amorphous InGaZnO4 of low density (5.24 g/cm³), O atom (bonded to 1 In and 3 Zn at 1.88 to 2.20 Å), defect-free, quenched sample 3 | DFT-r2SCAN (remark: such values missed their lab check; a learned potential made the glass) | ¹⁷O NMR quadrupolar coupling parameter C_Q -2.59 MHz | EFG asymmetry parameter η 0.72